Within RPBE on rescaled r²SCAN geometries, one chlorine atom introduced into the amorphous Mo2C structure (in one cell, at the highest saddle of the easiest endless path, with nearby atoms Mo 2.34, Mo 2.39, Mo 2.39, Mo 2.53, C 2.64, Mo 2.87 Å away, without zero-point energy) (remark: not checked against measurements; the glass itself settled at a site, which makes this unsure; a site's energy may be too low, if the glass itself settled; a most stable site has a host atom moved to another place, and a lower one may have been missed; an unconverged hop may be higher; for H in metallic glasses such barriers are mostly above the measured ones; a learned potential made the glass) is found to have an activation barrier for diffusion of 2.85 eV.

Within r²SCAN+rVV10, Ca,W-codoped polar orthorhombic HfO2 (Pca2₁) with 6.25% Ca and 6.25% W on the cation sites (unstressed, one Hf28Ca2W2O64 SQS, uniform polarization inversion, polar → tetragonal → reversed polar) is found to have a mean anion–cation relative displacement of 0.564 Å and an anion effective charge Z_eff averaged over its displacement of -1.96 e.

Within r²SCAN on HSE06 geometries, Ti on Hf's site in HfSiO4 [I41/amd] (charge -1, spin 1/2, about D2d symmetry, nucleus: Ti with 8 O at 2.12 to 2.27 Å, part of the defect and with the most spin) (remark: transition-metal guests' couplings missed their lab check; much of the isotropic part may be the PAW potential's error; the orbital term is left out, and may be large; in a test radical the isotropic part was over 25% off the all-electron value) is found to have a ⁴⁷Ti Fermi contact term a_iso of 26.0 MHz.

Bi_Ti in a-Ti38B25N37 (site-averaged) was studied in PBEsol on r²SCAN geometries (remark: not checked against measurements; a learned potential made the glass; other atoms move most in some hops; some hops end in hardly any well; sites were chosen for an easy hop of the host's atom), where its migration barrier into a neighboring Ti vacancy equals 0.50 eV.

Within r²SCAN, an In atom (bonded to 6 O; 3.48 Å from the defect) at an O vacancy holding two H (charge +2; as one H on metal and a hydroxyl; the missing O was bonded to 3 Ga; nearest metals Ga at 1.9 Å, Ga at 2.2 Å, Ga at 2.3 Å, In at 3.5 Å and Ga at 3.7 Å) in amorphous In-Ga mixed oxide with a molar In-to-Ga ratio of 1:5 (remark: not checked against measurements; a learned potential made the glass; without the cell's charged background, about 0.2 eV higher per unit of positive charge; with the core hole its sign may differ) is found to have an initial-state ΔBE(In 1s) vs. the In mean in the defect-free film of 0.14 eV and an initial-state chemical shift of the In 1s XPS binding energy from the same atom's defect-free value of -0.11 eV.

An In atom (bonded to 5 O; 2.79 Å from the defect) at two interstitial H from a split H2 (charge 0; as one H on metal and a hydroxyl; the metals nearest to either H are In at 1.7 Å, Zn at 2.4 Å, Zn at 2.4 Å, In at 2.8 Å and Zn at 3.4 Å) in low-density a-InGaZnO4 (ρ = 4.75 g/cm³) was studied in HSE06 on r²SCAN geometries (remark: such values missed their lab check, which had only other elements; a learned potential made the glass; the structure isn't a minimum in HSE06), where its ¹¹⁵In nuclear quadrupole coupling constant (C_Q) equals -256 MHz.

Within HSE06, the C interstitial near the SiO2/4H-SiC(11-20) interface (on the amorphous SiO2 side of interface 2 at 0.7 Å, 1 C + 1 O neighbours in the +2 state and 1 O + 2 Si in the -2 state) (remark: one site in one model; includes a wider rearrangement of the stack; the defect moves or rebonds away from this site; its depth differs with its charge; this method missed its lab check) is found to have an effective correlation energy U_eff at charge state -1 of 1.57 eV.

Within r²SCAN ΔSCF on r²SCAN+rVV10 geometries, an F atom (in F4Mo; bonded to Mo, and to Ga of the surface; F-Mo 1.99 Å, F-surface Ga 1.94 Å) of reacted MoF6 (split into F4Mo (on Ga and O) and 2 × F (on Ga)) on bare β-Ga2O3(010) (coverage 0.73 per nm²) (remark: not checked against measurements; the surface is metastable, as it has a lower form; other products may be lower) is found to have a F 1s CLS in the initial-state approximation, relative to F bonded to Mo in isolated MoF6 molecules of -0.31 eV.

Within rev-vdW-DF2//r²SCAN+rVV10, the etch step (*N)3Si(NH2) + HF(g) + HF(g) → (*N)3SiF + HF(g) + NH3(g) (HF replacing NH2, with a second HF as the proton's relay) on amorphous Si3N4 slab bearing 4.3 NH2 and 4.3 NH per square nanometer of surface (initial coordination shell of the reacting Si: 4 N at 1.72, 1.75, 1.77 and 1.77 Å, scissile bond 1.72 Å, supercell area 1.16 nm²) (remark: r2SCAN+rVV10 missed its lab check on barriers; a higher saddle may lie on the way; a proton is already shared or passed in the adsorbed state; its edge-sharing tetrahedra may be unusually reactive; one patch of a glass that a learned potential made; one site of one small amorphous model; the saddle covers only a later part of the step; the surface is metastable, as it has a lower form) is found to have an activation energy from the adsorbed state of 1.13 eV.

Within r²SCAN, Pt diffusion via vacancies in RhAl [Pm-3m, #221] (substituting for Al, as a complex with a vacant Al site) (remark: not checked against measurements) is found to have a solute–vacancy binding energy (positive = attractive) of -0.14 eV.

Within r²SCAN+rVV10, a surface Pt atom (bonded to 9 Pt, and to N of the adsorbate; 0.1 Å above the adsorbate-free surface's top heavy atom; one of 2 alike) beside the adsorbed product of the step Hf(NMe2)4 → Hf(NMe2)3* + NMe2* on clean (111) surface of platinum (at a coverage of 0.94/nm²) (remark: the program warned about the relaxation's electronic state; the product may have lower forms) is found to have a Pt-Pt bond length (min) of 2.77 Å, a largest bonded Pt–Pt distance of 2.91 Å and a substrate–adsorbate bond distance d(Pt–N) of 2.09 Å.

Within r²SCAN, an In atom (bonded to 6 O; 2.80 Å from the defect) at interstitial H (charge -1; as a hydroxyl; nearest metals In at 2.6 Å, In at 2.7 Å, In at 2.7 Å, In at 2.8 Å and In at 2.9 Å) in amorphous mixed oxide of indium, gallium and zinc in the atomic proportions 2:3:1 (remark: not checked against measurements; a learned potential made the glass; it may ionize in a larger cell; metals trap two of the electrons, and in HSE06 such forms are almost never as stable as charge +1; includes a lasting rearrangement of the glass; without the cell's charged background, about 0.2 eV higher per unit of positive charge; with the core hole its sign may differ) is found to have an initial-state ΔBE(In 1s) vs. the In mean in the defect-free film of 0.13 eV and an initial-state chemical shift of the In 1s XPS binding energy from the same atom's defect-free value of 0.13 eV.